Within GGA-PBEsol, rhombohedral Zn4MgS4Te [R3m, #160] (remark: without LO-TO splitting) is found to have a highest phonon wavenumber at q = 0 (without LO–TO splitting) of 376 1/cm.
Within r²SCAN, tetragonal Al3Pt2Nb [P4/mmm, #123] is found to have a formation enthalpy of -0.8 eV/atom.